First-principles data

r2SCAN+D3(BJ)-ATM run on (100)-oriented CsCuCl2Br surface in Cmcm, No. 63, 14.5 Å film finished: N(E) within ~0.2 eV of EF = 0.384 states/eV per atom, spin polarization near EF = -99.01 %, highest spin moment of any atom = 0.605 μ_B
DFT (r2SCAN) run on (110)-oriented ThSi2-type BaGe2 surface in I4_1/amd, No. 141, 8.4 Å film finished: N(E) within ~0.2 eV of EF = 0.394 states/eV per atom
DFT (PBEsol) run on FePt, slab model of the (110) surface, about 8 Å thick finished: N(E) within ~0.2 eV of EF = 1.116 states/eV per atom, spin polarization near EF = -51.28 %, highest spin moment of any atom = 3.081 μ_B
DFT (PBE) run on WMo2 in Fmmm, (001) surface, 6.7 Å film finished: N(E) within ~0.2 eV of EF = 0.939 states/eV per atom